{"compound": "CSi5", "space_group": "P2/c", "method": "r²SCAN", "mean distance from the C site to its 4 nearest neighbours [Å]": 1.968}